DFT results

Calculations on the O3SrTc(0 0 1) surface (C2/m) (d_slab = 12.3 Å) with HISS yield a work function of 3.79 eV.